First-principles data

| formula | system | theory | remark | reaction energy of the ligand's uptake [eV] |
|---|---|---|---|---|
| HfF4(100) + 1 HfF4 unit | reaction Hf(HCOO)* + F* + HCOOH(g) → Hf(HCOO)2* + HF(g) at the added Hf atom (originally bonded to 6 F), 1.52 nm² cell | rev-vdW-DF2//r²SCAN+rVV10 | not checked against measurements | -0.47 |
| a-HfOF2 | reaction Hf* + CO(g) → Hf(CO)* at a top Hf atom (originally bonded to 6 F), 1.39 nm² cell | rev-vdW-DF2//r²SCAN+rVV10 | not checked against measurements; a state may be metastable; one site of one small amorphous model | -0.22 |
| F-terminated m-ZrO2(-111) (18.0 F nm⁻²) | reaction Zr* + NMe3(g) → Zr(NMe3)* at a top Zr atom (originally bonded to 6 F; already out on the surface, 6.4 Å from its lattice site), in a rebuilt form of the surface, 1.33 nm² cell | rev-vdW-DF2//r²SCAN+rVV10 | not checked against measurements; the surface has many rebuilt forms, and lower ones may exist; the surface is metastable, as it has a lower form | -1.55 |
| clean (101) surface of anatase TiO2 | reaction Ti* + CF3COOH(g) → Ti(CF3COO)* + H* (on O) at a top Ti atom (originally bonded to 5 O), 1.55 nm² cell | r²SCAN+rVV10 | not checked against measurements | -1.54 |
| a-AlF3 | reaction Al* + TMEDA(g) → Al(TMEDA)* (TMEDA = tetramethylethylenediamine) at a top Al atom (originally bonded to 5 F), 1.39 nm² cell | HSE06-D3(BJ)//r²SCAN+rVV10 | not checked against measurements; a state may be metastable; one site of one small amorphous model | -1.97 |
| SnF4(001) | reaction Sn(SCH3)3* + F* + CH3SH(g) → Sn(SCH3)4* + HF(g) at a top Sn atom (originally bonded to 6 F), 1.65 nm² cell | RPBE//r²SCAN+rVV10 | not checked against measurements; a state may be metastable | -0.33 |
| MgF2(110) | reaction Mg(tfac)* + F* + Htfac(g) → Mg(tfac)2* + HF(g) (tfac = trifluoroacetylacetonate) at a top Mg atom (originally bonded to 5 F), 1.58 nm² cell | r²SCAN+rVV10 | not checked against measurements; a state may be metastable | 0.46 |
| bare bixbyite In2O3(111) | reaction In(SCH3)* + CH3SH(g) → In(SCH3)2* + H* (on O) at a top In atom (originally bonded to 5 O), 1.78 nm² cell | r²SCAN+rVV10 | not checked against measurements; a state may be metastable | -1.12 |
| GaN(0001), with three F for every four top Ga atoms | reaction Ga* + F* + SiBr4(g) → GaBr* + SiFBr3(g) at a top Ga atom (originally bonded to 3 N and 3 F), 1.40 nm² cell | ωB97M-V//r²SCAN+rVV10 | not checked against measurements; the polar slab has an unscreened field | -1.23 |
| sixfold-coordinated site on GaF3(01-12) | reaction Ga(acac)2* + F* + Sn(acac)2(g) → Ga(acac)3* + SnF(acac)(g) at a top Ga atom (originally bonded to 6 F), 2.01 nm² cell | HSE06-D3(BJ)//r²SCAN+rVV10 | not checked against measurements; a state may be metastable | 0.88 |
| α-PdCl2 (110) | reaction Pd* + N2H4(g) → Pd(N2H4)* at a top Pd atom (originally bonded to 4 Cl), 1.55 nm² cell | RPBE//r²SCAN+rVV10 | not checked against measurements | -0.48 |
| bare (010) surface of β-Ga2O3 | reaction GaCl3(N2H4)* + N2H4(g) → GaCl3(N2H4)2* at a top Ga atom (originally bonded to 3 O), 1.37 nm² cell | ωB97M-V//r²SCAN+rVV10 | not checked against measurements; a state may be metastable; the surface is metastable, as it has a lower form | -1.28 |
| CaF2(111) | reaction Ca(OCH3)* + F* + CH3OH(g) → Ca(OCH3)2* + HF(g) at a top Ca atom (originally bonded to 7 F), 1.52 nm² cell | RPBE//r²SCAN+rVV10 | not checked against measurements | 0.93 |
| β-ZrF4(-111) | reaction ZrI3* + F* + SiI4(g) → ZrI4* + SiFI3(g) at a top Zr atom (originally bonded to 6 F), 1.80 nm² cell | ωB97M-V//r²SCAN+rVV10 | not checked against measurements | 0.64 |
| pristine CuO(111) surface | reaction Cu(acnac)* + Hacnac(g) → Cu(acnac)2* + H* (on O) (acnac = 4-iminopent-2-en-2-olate) at a top Cu atom (originally bonded to 3 O), 1.39 nm² cell | r²SCAN+rVV10 | not checked against measurements; a state may be metastable; another spin state is close in energy; includes a change of distant moments; its electronic state is in doubt; r2SCAN+rVV10 distorts this crystal's cell | -1.27 |
| 5-fold site on the FeF3(01-12) surface | reaction Fe(acac)2* + F* + Hacac(g) → Fe(acac)3* + HF(g) at a top Fe atom (originally bonded to 5 F), 1.33 nm² cell | r²SCAN+rVV10 | not checked against measurements; a state may be metastable; crowded by its periodic images | 0.96 |
| NiCl2(10-14) + 1 NiCl2 unit | reaction Ni(NMe2)* + Cl* + HNMe2(g) → Ni(NMe2)2* + HCl(g) at the added Ni atom (originally bonded to 4 Cl), 1.44 nm² cell | r²SCAN+rVV10 | not checked against measurements | 0.57 |
| 5-fold site on the ScF3(100) surface | reaction Sc* + F* + Hdmae(g) → Sc(dmae)* + HF(g) (dmae = 2-dimethylaminoethoxide) at a top Sc atom (originally bonded to 5 F), 1.62 nm² cell | ωB97M-V//r²SCAN+rVV10 | not checked against measurements; includes a rearrangement of the surface | -0.87 |
| CuCl2(001) | reaction Cu* + Cl* + Hdmae(g) → Cu(dmae)* + HCl(g) (dmae = 2-dimethylaminoethoxide) at a top Cu atom (originally bonded to 4 Cl), 1.67 nm² cell | RPBE//r²SCAN+rVV10 | not checked against measurements; a lower magnetic state may exist; its electronic state is in doubt | 0.84 |
| Y2O3(111) (bixbyite, Ia-3, fluorinated surface, 3.1 F/nm²) | reaction Y(OCH3)* + F* + Si(CH3)3(OCH3)(g) → Y(OCH3)2* + SiF(CH3)3(g) at a top Y atom (originally bonded to 3 O and 3 F), 1.94 nm² cell | ωB97M-V//r²SCAN+rVV10 | not checked against measurements | 0.00 |
| fluorinated rutile SnO2(110), with 9.3 F per nm² | reaction Sn* + F* + Htfac(g) → Sn(tfac)* + HF(g) (tfac = trifluoroacetylacetonate) at a top Sn atom (originally bonded to 5 O and 1 F), 1.29 nm² cell | r²SCAN+rVV10 | not checked against measurements; sensitive to the slab's thickness | 0.19 |
| NiF2(110) | reaction NiBr* + F* + HBr(g) → NiBr2* + HF(g) at a top Ni atom (originally bonded to 5 F), 1.20 nm² cell | rev-vdW-DF2//r²SCAN+rVV10 | not checked against measurements; a state may be metastable; its electronic state is in doubt | -0.64 |
| fluorinated α-Al2O3(0001), with 10.2 F per nm² | reaction Al* + F* + SiBr4(g) → AlBr* + SiFBr3(g) at a top Al atom (originally bonded to 3 F and 3 O), in a rebuilt form of the surface, 1.37 nm² cell | rev-vdW-DF2//r²SCAN+rVV10 | not checked against measurements; the surface has many rebuilt forms, and lower ones may exist | -0.50 |
| a-SiO2 carrying 1.4 free OH nm⁻² | reaction Si(dmae)2* + Hdmae(g) → Si(dmae)3* + H* (on O) (dmae = 2-dimethylaminoethoxide) at a top Si atom (originally bonded to 4 O), 1.45 nm² cell | r²SCAN+rVV10 | not checked against measurements; a state is an ion pair, not a neutral adsorbed molecule; a state may be metastable; another Si also takes a fifth neighbour, which the equation doesn't show; crowded by its periodic images; one patch of a glass that a learned potential made; the site is in a strained three-membered ring; the surface is metastable, as it has a lower form | -0.92 |